First-principles data

Within hybrid DFT (HSE06), a neutral Se-on-Sb antisite in a sheet of Bi4Sb2SeTe8 (30-atom cell, from the pure elements) (remark: doubtful: it includes the strain energy of another functional's geometry) is found to have a formation energy of 1.43 eV.

A neutral vacant Te site in cubic Cu3 Li1 Te4 Ti1 (P$\bar{4}$3m) (36-atom host supercell, chemical potentials taken from the elemental phases) was studied in DFT (LDA) (remark: doubtful: it includes the strain energy of another functional's geometry), where its formation energy equals 3.88 eV.

A neutral Nb-on-Ti antisite defect (site 3 of 3) in trigonal Al2 C2 Nb1 Ti3 (P3m1) (32-atom host supercell, chemical potentials taken from the elemental phases) was studied in rSCAN (remark: doubtful: it includes the strain energy of another functional's geometry), where its formation energy equals 0.21 eV.

A neutral vacant In site in rhombohedral As7 Ga4 In3 (R3) (28-atom host supercell, chemical potentials taken from the elemental phases) was studied in PET-OMat-S+D3(BJ) (machine-learned potential), where its formation energy equals 2.94 eV.

Within MACE-MPA-0 (machine-learned potential), a neutral vacant Ti site (next to 1 Al, 8 Ru and 5 Ti) in tetragonal Al3 Ni2 Ru3 Ti2 (P4mm) (40-atom host supercell, chemical potentials taken from the elemental phases) is found to have a formation energy of 3.44 eV.

Within MACE-MPA-0 (machine-learned potential), a neutral vacant W site in tetragonal Mo2 Ta1 W1 (P4/mmm) (32-atom host supercell, chemical potentials taken from the elemental phases) is found to have a formation energy of 3.82 eV.

Within MACE-MPA-0 (machine-learned potential), a neutral vacant Sn site (site 2 of 6) in monoclinic Ge7 Si3 Sn6 (Pm) (32-atom host supercell, chemical potentials taken from the elemental phases) is found to have a formation energy of 1.36 eV.

A neutral vacant As site (site 4 of 6) in monoclinic As6 B8 P1 Sb1 (Cm) (32-atom host supercell, chemical potentials taken from the elemental phases) was studied in DFT-PBEsol, where its formation energy equals 5.55 eV.

Neutral Ne at an interstitial site in tetragonal Al2 Y1 Zn2 (I4/mmm) (25-atom host supercell, chemical potentials taken from the elemental phases) was studied in PET-OMat-S (machine-learned potential), where its formation energy equals 3.04 eV.

A neutral Se-on-Te antisite defect (next to 3 Cd and 1 Zn) in monoclinic Cd3 Se1 Te3 Zn1 (Pm) (32-atom host supercell, chemical potentials taken from the elemental phases) was studied in DFT (r2SCAN) (remark: doubtful: it includes the strain energy of another functional's geometry), where its formation energy equals -0.41 eV.

Within optB86b-vdW, a neutral Ni vacancy (site 2 of 3) in VNi7 (P-6m2) (24-atom cell, Ni-rich) (remark: doubtful: it includes the strain energy of another functional's geometry) is found to have a formation energy of 1.54 eV.

Within DFT-PBEsol, neutral H at an interstitial site in rhombohedral C4 Mo1 N1 Ti4 (R$\bar{3}$m) (40-atom host supercell, chemical potentials taken from the elemental phases) is found to have a formation energy of 1.16 eV.

Within hybrid DFT (HSE06), a neutral vacant Sn site in orthorhombic Cd1 Pb1 Se4 Sn2 (Pmmm) (32-atom host supercell, chemical potentials taken from the elemental phases) (remark: doubtful: it includes the strain energy of another functional's geometry) is found to have a formation energy of 0.93 eV.

A neutral vacant As site (site 2 of 5) in trigonal Al6 As5 Sb1 (P3m1) (48-atom host supercell, chemical potentials taken from the elemental phases) was studied in DFT-PBEsol, where its formation energy equals 3.56 eV.

A neutral vacant La site (12-fold site) in trigonal La6 Rh1 Sn2 (P31m) (27-atom host supercell, chemical potentials taken from the elemental phases) was studied in optPBE-vdW (remark: doubtful: it includes the strain energy of another functional's geometry), where its formation energy equals 1.21 eV.

A neutral vacant Y site in rhombohedral Cl6 Li2 Rb1 Y1 (R$\bar{3}$) (40-atom host supercell, chemical potentials taken from the elemental phases) was studied in DFT-PBEsol, where its formation energy equals 13.06 eV.

Within SevenNet-0 (machine-learned potential), a neutral Sn-on-Ga antisite in Y5Ga2Sn (Fmmm) (32-atom cell, from the pure elements) is found to have a formation energy of -0.42 eV.

Within HSE06+D3(BJ), a neutral S interstitial in Hf4TiS10 (P-3m1) (45-atom cell, from the pure elements) (remark: doubtful: it includes the strain energy of another functional's geometry) is found to have a formation energy of 1.16 eV.

A neutral vacant Ag site in monoclinic Ag1 F4 Mg1 (P2$_1$/c) (24-atom host supercell, chemical potentials taken from the elemental phases) was studied in rev-vdW-DF2 (remark: doubtful: it includes the strain energy of another functional's geometry), where its formation energy equals 3.11 eV.

A neutral Sn vacancy in Si2GeSn (Pmm2) (under +1.5% of biaxial strain in the (001) plane ({001} on the underlying tetragonal axes), 32-atom cell, from the pure elements) was studied in DFT-PBEsol, where its formation energy equals 2.68 eV.

Within PET-OMat-S (machine-learned potential), neutral B at an interstitial site in tetragonal Si1 Ta1 Zr1 (P4/nmm) (24-atom host supercell, chemical potentials taken from the elemental phases) is found to have a formation energy of 0.87 eV.

Within PET-OMAD-S (machine-learned potential), a neutral Te self-interstitial in monoclinic Ge2 S1 Te1 (Cc) (32-atom host supercell, chemical potentials taken from the elemental phases) is found to have a formation energy of 1.49 eV.

Within PET-OMat-S (machine-learned potential), a neutral vacant Ge site (site 9 of 14) in rhombohedral Ge14 Si1 Sn1 (R3m) (48-atom host supercell, chemical potentials taken from the elemental phases) is found to have a formation energy of 2.22 eV.

Within DFT (r2SCAN), a neutral vacant Ga site (5-fold site) in orthorhombic Ga3 La2 Pd4 Si1 (C222) (30-atom host supercell, chemical potentials taken from the elemental phases) is found to have a formation energy of 1.92 eV.

A neutral vacant N site (site 1 of 8) in monoclinic Al5 In3 N8 (Cm) (48-atom host supercell, chemical potentials taken from the elemental phases) was studied in DFT (r2SCAN), where its formation energy equals 3.30 eV.

Within DFT-PBEsol, a neutral Ga-on-Hf antisite (6-fold site) in Hf3GaC2 (P63/mmc) (36-atom cell, from the pure elements) is found to have a formation energy of 5.47 eV.

Within OFR2, a neutral Mg-on-Cu antisite defect (site 4 of 4) in monoclinic Cu8 Mg3 Y1 (Cm) (36-atom host supercell, chemical potentials taken from the elemental phases) (remark: doubtful: it includes the strain energy of another functional's geometry) is found to have a formation energy of 0.40 eV.

A neutral Se-on-S antisite defect (site 1 of 5) in trigonal Mo3 S5 Se1 (P3m1) (36-atom host supercell, chemical potentials taken from the elemental phases) was studied in rVV10, where its formation energy equals 0.55 eV.

A neutral vacant W site (site 1 of 2) in monoclinic N4 W3 Zr3 (C2) (30-atom host supercell, chemical potentials taken from the elemental phases) was studied in DFT (LDA) (remark: doubtful: it includes the strain energy of another functional's geometry), where its formation energy equals 1.19 eV.

Within DFT (r2SCAN), a neutral H vacancy in CaH2O2 (P-3m1) (70-atom cell, from the pure elements) is found to have a formation energy of 2.99 eV.

Within MACE-MPA-0 (machine-learned potential), a neutral Co-on-Ni antisite in CuCoNiS4 (Imma) (28-atom cell, from the pure elements) is found to have a formation energy of -0.31 eV.

A neutral vacant Cu site (next to 10 Cu and 2 Sn) in cubic Cu7 Sn1 (Fm$\bar{3}$m) (Sn-rich case, periodic cell with 32 atoms) was studied in r2SCAN+SOC (remark: doubtful: it includes the strain energy of another functional's geometry), where its formation energy equals 0.76 eV.